DFT results

crystal; case; method; remark; initial-state adsorption energy ΔE_ads (negative if energetically favourable) [eV]; net energy change from isolated reactants to isolated products [eV]; final-state energy with the by-product desorbed, referenced to the isolated reactants (best site found) [eV]; energy of reaction with all products still adsorbed, relative to the isolated reactants [eV]; energy required to desorb the gaseous product [eV]
α-cristobalite SiO2(101) with 4.9 single silanols per nm²; "reaction O-SiH3* + HCOOH → O-SiH2(O2CH)* + H2 (co-reactant's ligand exchange; following O-H* + SiH3(NiPr2) → O-SiH3* + HNiPr2; the grafted Si is bonded to one O of the surface), 1.63 nm² cell"; HSE06-D3(BJ)//r²SCAN+rVV10; not checked against measurements; -0.76; -0.78; -1.14; -0.83; 0.05